First-principles data

Within r²SCAN, trigonal BiFeIO$_6$ [P$\bar{3}$1c, No. 163] is found to have a m$_h$* (ab plane) of 4.8 m_e and a hole eff. mass (c direction) of 14 m_e.

rhombohedral La$_2$MgZrO$_6$ [R$\bar{3}$, No. 148] was studied in r²SCAN, where its m$_h$* (ab plane) equals 3.4 m_e and its hole eff. mass (c direction) equals 1.0 m_e.

AgSCN [C2/c] was studied in r²SCAN, where its hole effective mass along b equals 0.88 m_e, its valence-band hole effective mass at an angle of 36° to c equals 1.4 m_e and its m$_h$* (36° from a*) equals 3.6 m_e.

Within r²SCAN, orthorhombic LiSrBS$_3$ [Pnma, No. 62] is found to have a hole effective mass along b of 0.68 m_e, a hole effective mass along the a axis of 5.0 m_e and a hole eff. mass (c direction) of 6.6 m_e.

triclinic C$_{24}$H$_{22}$Br$_6$N$_4$O$_2$Pt [P$\bar{1}$, No. 2] was studied in r²SCAN+rVV10, where its effective mass of holes at 16° to the b-axis equals 13 m_e, its m$_h$* (23° from a*) equals 14 m_e and its hole eff. mass (21° from [1$\bar{1}$1]) equals 41 m_e.

monoclinic RbFeZrSe$_3$ [P2$_1$/m, No. 11] was studied in r²SCAN+rVV10, where its hole effective mass along b equals 4.8 m_e and its m* of holes at 2° from the a-axis equals 6.2 m_e.

AgTeO4 [C2/c] was studied in r²SCAN, where its m* of holes at 19° from the a-axis equals 2.0 m_e, its effective hole mass along a direction tilted 19° from the normal to the a–b plane equals 3.9 m_e and its hole effective mass along b equals 6.1 m_e.

Within r²SCAN+rVV10, monoclinic Na$_3$La$_2$AcSe$_6$ [C2/m, No. 12] is found to have a hole effective mass perpendicular to the ab plane of 0.81 m_e, a hole effective mass along the a axis of 2.2 m_e and a hole effective mass along b of 2.2 m_e.

Within r²SCAN+rVV10, orthorhombic disulfur dibromide [Aea2, No. 41] is found to have a hole effective mass along the a axis of 0.81 m_e, a hole eff. mass (c direction) of 1.1 m_e and a hole effective mass along b of 17 m_e.

Within r²SCAN+rVV10, orthorhombic niobium dioxide chloride [Pnma, No. 62] is found to have a hole effective mass along the a axis of 2.5 m_e, a hole eff. mass (c direction) of 3.3 m_e and a hole effective mass along b of 3.4 m_e.

Within r²SCAN+rVV10, monoclinic Zr$_2$Se$_3$S$_3$ [Pm, No. 6] is found to have a hole effective mass along b of 0.19 m_e, a m* of holes at 16° from the a-axis of 2.2 m_e and an effective hole mass along a direction tilted 16° from the normal to the a–b plane of 4.5 m_e.

Within r²SCAN+rVV10, tetragonal CsTl$_2$ZnBr$_5$ [I4/mcm, No. 140] is found to have a m$_h$* (ab plane) of 1.1 m_e and a hole eff. mass (c direction) of 6.2 m_e.

Within r²SCAN+rVV10, monoclinic PbReO$_4$Cl [C2/m, No. 12] is found to have a m$_h$* (14° from a*) of 4.0 m_e, a hole effective mass along b of 5.8 m_e and a valence-band hole effective mass at an angle of 14° to c of 34 m_e.

Within r²SCAN+U+rVV10, rhombohedral NaLiMn$_2$Br$_6$ [R3, No. 146] is found to have a m$_h$* (ab plane) of 4.0 m_e and a hole eff. mass (c direction) of 2.9 m_e.

Within r²SCAN+rVV10, rhombohedral platinum monobromide [R$\bar{3}$m, No. 166] is found to have a m$_h$* (ab plane) of 0.45 m_e and a hole eff. mass (c direction) of 0.29 m_e.

Within r²SCAN+rVV10, tetragonal Tl$_2$HgGeSe$_4$ [I$\bar{4}$2m, No. 121] is found to have a m$_h$* (ab plane) of 0.45 m_e and a hole eff. mass (c direction) of 2.3 m_e.